First-principles data

DFT (r2SCAN) gives an O atom (bonded to 1 In, 1 Ga and 2 Zn; 3.64 Å from the defect) at interstitial H (charge +1; as a hydroxyl; nearest metals Ga at 2.3 Å, In at 2.5 Å, In at 2.8 Å, In at 3.1 Å and Zn at 3.2 Å) in amorphous InGaZnO4 (cooled at 3 K/ps) (remark: such values missed their lab check; a learned potential made the glass; the sign means little, as η is near 1) a C_Q (e²qQ/h) of ¹⁷O of -2.93 MHz and an asymmetry parameter of the nuclear quadrupole interaction of 0.97.